Calculated properties

When a (100)-oriented surface of ordered Cd₀.₄Zn₀.₆S₀.₂Se₀.₈ [C2] (9.1 Å film) is calculated with PET-OMAD-S (machine-learned potential), the surface energy γ is 0.69 J/m^2.

When a Li_Si center in β-Si₃N₄ [P6₃/m] (1 in 18) is calculated with LDA (remark: doubtful: the moment doesn't fit the electron count, so bands are partly filled on this k-mesh), the net spin magnetic moment per cell is 1.658 μ_B and the largest atomic spin magnetic moment is 0.426 μ_B.

When a (0001)-oriented surface of TiMo₄ [R3̄m] (9.1 Å film) is calculated with r²SCAN, the mean NN distance is 2.566 Å, the slab thickness d between the centres of the outermost atoms is 7.601 Å and the minimum interatomic distance is 2.450 Å.

When Al substituting for In in Ni3In [P63/mmc] (1 in 6) is calculated with GGA-PBEsol, the ΔE_sub is -1.15 eV.

We ran r²SCAN on a Zn_In center (6-fold site) in orthorhombic Ba₂In₂O₅ (1 in 8) and found that its lattice constant a is 17.04 Å, its lattice parameter b is 6.031 Å, its c lattice constant is 5.865 Å, its average bond length at the dopant site (6 nearest neighbors) is 2.182 Å and its per-atom volume change ΔV/V_0 is -1.710 %.

We ran HSE on a (110) thin film of MgTiZn₂ (about 9 Å thick) and found that its work function Φ is 4.35 eV.

We ran r2SCAN+D3(BJ)-ATM on a (001)-oriented surface of Y₅InSe₄ [I4/m] (8.7 Å film) and found that its mean density of states in a window of roughly ±0.2 eV centred on E_F is 0.355 states/eV per atom.

When Sc₄TiMnNi₆ [P3̄m1] is calculated with SCAN+rVV10, the mean density of states in a window of roughly ±0.4 eV centred on E_F is 0.737 states/eV per atom, the degree of spin polarisation around E_F is -6.56 % and the largest atomic spin magnetic moment is 3.486 μ_B.

We ran HSEsol on FeRu₄CoAl₆ [Amm2] (remark: not the ground state) and found that its mean density of states in a window of roughly ±0.4 eV centred on E_F is 0.211 states/eV per atom, its degree of spin polarisation around E_F is -22.85 % and its largest atomic spin magnetic moment is 3.181 μ_B.

We ran r2SCAN+D3(BJ) on ThOHCl [R3̄m] and found that its lattice constant a is 3.915 Å and its c lattice constant is 30.32 Å.

We ran PET-OMat-S (machine-learned potential) on CrPd2Ag [P4/mmm] and found that its incompressibility is 125 GPa.

We ran r²SCAN on SrNi₄P₂ [P4₂/mnm] and found that its formation energy per atom is -0.58 eV/atom.

We ran MACE-MPA-0 (machine-learned potential) on FeNi₅B₄ [C2/m] and found that its average volume per atom is 8.7 Å³ per atom.

When a (010)-oriented surface of MnAlB [C2/m] (5.8 Å film) is calculated with r²SCAN, the mean NN distance is 1.971 Å, the slab thickness d between the centres of the outermost atoms is 4.712 Å and the minimum interatomic distance is 1.613 Å.

We ran GGA-PBEsol on a neutral Sc-on-Te antisite in Sc2Te [I4/mmm] (30-atom cell, Sc-rich) and found that its defect formation enthalpy ΔH_f is 1.59 eV.

We ran HSE06+D3(BJ) on a Mn_Bi center in ordered BiSbSe₀.₅Te₂.₅ [C2/m] (1 in 6) (remark: doubtful: it includes the strain energy of another functional's geometry) and found that its ΔE_sub is -0.66 eV.

When a (010)-oriented surface of ordered Ga₁.₅Al₀.₅NAs [Cm] (5.3 Å film) is calculated with HSE, the E_vac − E_CBM is 4.03 eV.

We ran MACE-MPA-0 (machine-learned potential) on Rb₂PuO₂Br₄ [C2/m] and found that its average volume per atom is 36.1 Å³ per atom.

When a (112̄0)-oriented surface of TaTiSi₂ [R3̄m] (3.6 Å film) is calculated with r²SCAN, the surface energy γ is 1.85 J/m^2.

We ran PET-OMAD-S (machine-learned potential) on a neutral Bi_Sb center in In₂SbBi [P4̄m2] (32-atom cell, from the pure elements) and found that its defect formation enthalpy ΔH_f is 0.25 eV.

We ran LDA on a N_C center (site 1 of 3) in Nb₂V₂C₃ [R3m] (1 in 12) and found that its mean density of states in a window of roughly ±0.4 eV centred on E_F is 0.589 states/eV per atom.

When a Mn_Cu center in CuAsSe₂ [Pnma] (6.25% Mn) is calculated with B3PW91, the net spin magnetic moment per cell is 4 μ_B and the largest atomic spin magnetic moment is 4.358 μ_B.

When a neutral Ge_Ni center (11-fold site) in HfNi₃Ge₂ [P6₃/mmc] (36-atom cell) is calculated with HSE, the mean density of states in a window of roughly ±0.4 eV centred on E_F is 0.335 states/eV per atom.

We ran r²SCAN on a C_O center in gamma-Ni₂SiO₄ (3.12% C) and found that its net spin magnetic moment per cell is 30 μ_B and its largest atomic spin magnetic moment is 1.685 μ_B.

When Li₂RuBr₆ [R3̄] is calculated with rev-vdW-DF2, the spectral reflectance at 589 nm is 19.66 %, the index of refraction n for 589 nm light is 2.484, the imaginary refractive index (589 nm) is 0.478, the index of refraction n for 193 nm light is 2.007 and the imaginary refractive index (193 nm) is 0.209.

When a Bi_Nb center (site 2 of 2) in Hf₃Zr₂Nb₂N₇ [R3m] (16.7% Bi) is calculated with r²SCAN, the mean density of states in a window of roughly ±0.4 eV centred on E_F is 0.308 states/eV per atom.

We ran HSE on the (110) surface of WCrB2 [I41md] (5.3 Å film) and found that its mean density of states in a window of roughly ±0.4 eV centred on E_F is 0.356 states/eV per atom.

When a (100)-oriented surface of UNCl [P4/nmm] (3.8 Å film) is calculated with GGA-PBEsol (remark: doubtful), the work function Φ is 3.78 eV.

We ran GGA-PBEsol on a neutral Liᵢ center in PuO₂ [Fm3̄m] (24-atom cell, O-rich) and found that its defect formation enthalpy ΔH_f is 0.04 eV.

We ran r2SCAN+rVV10 on Si substituting for As (4-fold site) in Mg4PbP2As2 [P4/mmm] (1 in 8) (remark: doubtful: it includes the strain energy of another functional's geometry) and found that its ΔE_sub is 0.97 eV.

We ran GGA-PBEsol on the (110) surface of Ba2GeO2Te2 [P21/m] (9.3 Å film) and found that its valence band maximum below the vacuum level is 3.15 eV.

We ran r²SCAN on a two-dimensional (2D) nanosheet of ordered Mg₀.₅Zn₀.₅Sn₂O₃ [Cm] (1 layer) and found that its theoretical energy band gap is 2.71 eV.